First-principles data

Task: estimate the r2SCAN on HSE06 geometries result for Ag at the Zn position paired with Sn at the Zn position in wurtzite zinc oxide (charge +2, spin 1/2, about C1 symmetry, nucleus: Zn with 4 O at 1.96 to 1.98 Å, 3.44 Å from the atom with the most spin).
Answer: ⁶⁷Zn electric quadrupole coupling e²qQ/h 2.53 MHz and Voronoi spin population of the atom 0.007 electrons

Task: estimate the HSE06 result for Zn on Al's site next to Zn on Al's site in wurtzite AlN (space group P63mc) (charge -1, spin 1/2, about Cs symmetry, nucleus: Zn with 4 N at 1.99 to 2.04 Å, part of the defect, 2.03 Å from the atom with the most spin).
Answer: ⁶⁷Zn electric quadrupole coupling e²qQ/h 20.0 MHz, EFG asymmetry parameter η 0.80, Voronoi spin population of the atom 0.030 electrons, s-orbital spin population in the atom's PAW sphere -0.007 electrons, atomic p spin population ρ_p (PAW sphere) 0.008 electrons and d contribution to the site's PAW-sphere spin magnetisation 0.033 electrons